With M06-2X, we obtain for Ag2Tl2SeS [P2_1/m] (2/2 superlattice) a computed E_g of 3.54 eV.

With PBEsol0, we obtain for NaCuMnSe2 [P3m1] a total magnetic moment per atom of 1.00 μB per atom.

Calculations on Ba2Mg2BiSbH2 [P21/m] (2 + 2 superlattice) with DFT (PBEsol) yield an atomic volume of 24.8 Å3/atom.

Calculations on TaN [P6_3/mmc] with DFT (PBEsol) yield a D(E) averaged from about 0.4 eV below to about 0.4 eV above E_F of 0.178 states/eV per atom.